First-principles data

[r2SCAN+rVV10] Au2WSiTe5 (P-1): mass density = 8.25 g/cm³, formation energy ΔE_cp relative to the most competing phases = 85 meV/atom, cohesive energy E_c = 3.74 eV/atom, density of states at the Fermi level = 0.29 per eV per atom
[r²SCAN] V-Rh-Ga compound VRhGa2 (No. 123): mass density = 8.62 g/cm³, formation energy ΔE_cp relative to the most competing phases = 75 meV/atom, cohesive energy E_c = 4.39 eV/atom, density of states at the Fermi level = 0.67 per eV per atom
[r²SCAN] Heusler Co2MnGe, (210) surface plane: surface energy σ = 2.22 J m-2
[r2SCAN+U] iron molybdenum oxide (Fe2Mo2O9) (No. 36): mass density = 3.95 g/cm³, formation energy ΔE_cp relative to the most competing phases = 87 meV/atom
[r2SCAN+rVV10] VOSe (No. 1) (remark: the magnetic order is undecided): net magnetization = 0.33 Bohr magnetons per atom
[r2SCAN+U+rVV10] BiCoGeO5 (No. 19): mean atomic volume = 11.0 Å3/atom
[r²SCAN] molybdenum nitride (MoN12) (No. 148): calculated band gap E_g = 2.51 eV
[r2SCAN+rVV10] cobalt indium iridium sulfide (CoInIrS4) (No. 74): mass density = 6.40 g/cm³, formation energy ΔE_cp relative to the most competing phases = 43 meV/atom, cohesive energy E_c = 4.50 eV/atom, density of states at the Fermi level = 0.05 per eV per atom
[r²SCAN] barium copper oxide (Ba4CuO4) (No. 129): mean atomic volume = 20.7 Å3/atom
[r2SCAN+rVV10] magnesium tin sulfide (MgSn18S41) (No. 1): mean atomic volume = 25.6 Å3/atom
[r²SCAN] vanadium gallium silicide (VGaSi2) (No. 2) (remark: the magnetic order is undecided): net magnetization = 0.01 Bohr magnetons per atom
[r2SCAN+U] gallium titanium oxide (GaTiO3) (No. 29): calculated band gap E_g = 1.79 eV
[PBEsol+DMFT at 600 K with a fixed double counting] V-Pd compound VPd2 (No. 63), double counting: fixed, bands: pbesol, kelvin: 600: spectral weight on magnetic ions normalised to the total at the poorer edge of the DMFT energy gap, assigned 0 if there is no gap or a broad band sets it = 0.00 %
[GGA-PBEsol] Li3CrTi4N8 (C2/m): mass density = 4.41 g/cm³, formation energy ΔE_cp relative to the most competing phases = 143 meV/atom, density of states at the Fermi level = 0.23 per eV per atom
[r2SCAN+rVV10] magnesium scandium telluride (Mg2Sc2Te5) (No. 164): net magnetization = 0.00 Bohr magnetons per atom
[r²SCAN] scandium titanium nitride (ScTi2N) (No. 65), (021) surface plane: surface energy σ = 1.93 J m-2
[r²SCAN] cobalt silicide (Co3Si5) (No. 12): mass density = 5.53 g/cm³, formation energy ΔE_cp relative to the most competing phases = 16 meV/atom, cohesive energy E_c = 5.09 eV/atom, density of states at the Fermi level = 0.18 per eV per atom
[r²SCAN] Sc4B3Bi (No. 156) (remark: the magnetic order is undecided): maximum on-site magnetic moment = 0.25 μ_B, magnetic polarization J = 0.05 T, magnitude of the spin polarization at the Fermi level = 6 %, ferromagnetic stabilization energy relative to the lowest competing magnetic order = 0.0 meV per magnetic atom
[r²SCAN] Nb-Co compound Nb5Co3 (No. 65): mass density = 8.62 g/cm³, cohesive energy E_c = 5.84 eV/atom, density of states at the Fermi level = 0.679 per eV per atom
[r2SCAN+rVV10] Sc-Ni-Cu-Cd compound Sc3Ni5Cu7Cd3 (No. 186): modulus of rigidity (G) = 64 GPa, Young's modulus (Y) = 166 GPa
[GGA-PBEsol] tantalum platinum carbide (Ta5PtC4) (No. 194): bulk elastic modulus = 309 GPa
[r²SCAN] CrNi2Ga2 (Pmma): heat of formation = -0.23 eV/atom
[r2SCAN+U] nickel aluminum oxide (Ni2Al2O5) (No. 12): heat of formation = -2.41 eV/atom
[r²SCAN] BaV3NS4 (No. 1): heat of formation = -1.36 eV/atom